formula	system	method	remark	energy of the saddle point relative to the starting site, without zero-point energy [eV]
O penetration into Cu(100)	initial state: most stable subsurface site down to 2.15 Å, final state: most stable site 2.15–4.3 Å deep, moving atom: the most weakly adsorbed of 3 O per cell (5.1 nm⁻²), others remain adsorbed	rev-vdW-DF2	not checked against measurements; not the effective barrier, as the route passes a lower minimum that would trap the atom	0.90
outdiffusion of atomic nitrogen at the nickel/silicon-terminated NiSi(010) surface	axes b < a < c, the most weakly bound atom of an adsorbed layer of 5.2 N atoms/nm² (3 per cell), with the others left on the surface, from its most stable site 2.15 to 4.3 Å deep to that up to 2.15 Å deep	r2SCAN+rVV10 on rescaled rev-vdW-DF2 geometries	not checked against measurements; not the effective barrier, as the route passes a lower minimum that would trap the atom	1.25
C in-diffusion at Co/Si-terminated CoSi(100)	1.3 C nm⁻², initial state: lowest-energy site ≤ 2.15 Å deep, final state: lowest-energy site 2.15–4.3 Å deep	r2SCAN+rVV10 on rescaled rev-vdW-DF2 geometries	not checked against measurements; the slab may have a lower magnetic state; not the effective barrier, as the route passes a lower minimum that would trap the atom	1.96
outward diffusion of S at the Si-terminated PtSi(011) surface	axes b < a < c, 1.3 S atoms/nm², from its most stable site 2.37 to 4.73 Å deep to that up to 2.37 Å deep	rev-vdW-DF2	not checked against measurements; metastable, as a structure with a displaced host atom lies lower; the saddle leads to a state with a displaced host atom; not the effective barrier, as the route passes a lower minimum that would trap the atom	0.47
inward diffusion of B at the Al/Co-terminated CoAl(110) surface	1.5 B atoms/nm², from its most stable site up to 2.15 Å deep to that 2.15 to 4.3 Å deep	rev-vdW-DF2	not checked against measurements; run without spin, though it may be magnetic; a host atom moved far off its site; not the effective barrier, as the route passes a lower minimum that would trap the atom	2.53
outdiffusion of atomic boron at the cobalt/silicon-terminated CoSi₂(110) surface	1.2 B atoms/nm², from the lowest-energy site at a depth of 2.15–4.3 Å to the lowest-energy site within 2.15 Å below the surface	r2SCAN+rVV10 on rescaled rev-vdW-DF2 geometries	not checked against measurements; a lower route may have been missed; the saddle leads to a state with a displaced host atom; not the effective barrier, as the route passes a lower minimum that would trap the atom	0.92